Computed values

We ran HSE06-D3(BJ)//r²SCAN+rVV10 on the reaction O-Ta(OEt)4* + H2O → O-Ta(OH)(OEt)3* + EtOH (co-reactant's ligand exchange; following O-H* + Ta(OEt)5 → O-Ta(OEt)4* + EtOH; the grafted Ta is bonded to one O and one OH of the surface) on (101) surface of α-cristobalite SiO<sub>2</sub> with 4.9 Q³ silanols per nm² (1.63 nm² cell) (remark: not checked against measurements) and found that its E<sub>ads</sub> before reaction (negative = bound) is -0.82 eV, its energy of the separated products relative to the separated reactants is 0.52 eV, its reaction energy ΔE at the best site sampled, with reactants and products at infinite separation is 0.08 eV, its ΔE<sub>rxn</sub> from separated reactants to products still adsorbed on the surface is -0.59 eV and its ΔE for desorption of the volatile product is 1.11 eV.